First-principles data

According to r2SCAN, TiSi2C3 (P3m1) has a total (electronic + ionic) dielectric constant of 16.0. According to evGW0@PBEsol, Al3B2As5 (Imm2) has a computed band gap of 1.46 eV. At the PET-OMAD-S (machine-learned potential) level, VTi2CN2 (Imm2) shows a min. optical phonon freq. at Γ (imag. as negative) of 208.1 1/cm. According to HSE06, MoSnCu6Se4S4 (Imm2) has a CBM effective mass of 0.21 m_0.